{"compound": "single Pt atom on freestanding 1H-WSe2 monolayer with an Se divacancy formed by removing the top and bottom Se atoms of one column", "method": "RPBE on r2SCAN+rVV10 geometries", "remark": "not checked against measurements; the saddle is unconfirmed; assumes that the spin changes freely; leaving the opening costs more", "barrier to pass through the sheet from where it lands [eV]": 2.33}
{"compound": "single W atom on freestanding 1H-MoS2 monolayer with an S divacancy formed by removing the top and bottom S atoms of one column", "method": "rev-vdW-DF2 on r2SCAN+rVV10 geometries", "remark": "not checked against measurements; leaving the opening costs more", "barrier to pass through the sheet from where it lands [eV]": 2.83}